Simulation summary

compound, space group, theory, result
ordered CdS0.75Se0.25, P3m1, r²SCAN+D3(BJ)-ATM, cell volume per atom 25.9 Å^3/atom
Al1 La2 O6 Ru1, P4/mmm, rSCAN, DOS near E_F (about ±0.2 eV) 0.167 states/eV per atom; degree of spin polarisation around E_F -86.80 %